## YInO3 (space group Pnma)
LDA results
computed direct gap E_g,dir: 2.655 eV

## orthorhombic ZnAs (space group #61), -2.4% uniaxial strain along [010]
HSE12s results
computed direct gap E_g,dir: 1.423 eV

## orthorhombic Ca2SbF (space group #59)
HSE06 results
computed direct gap E_g,dir: 1.594 eV

## monoclinic IO2F (space group #9), +1% biaxial strain in the (010) plane
HSE06+D3(BJ) results
remark: doubtful: it relaxed to a cell whose proportions differ from the given one's by over 8%
computed direct gap E_g,dir: 4.449 eV
strain energy per atom: 0.399 meV atom⁻¹
direction-averaged in-plane stress σ_ip (positive for tension): 0.352 GPa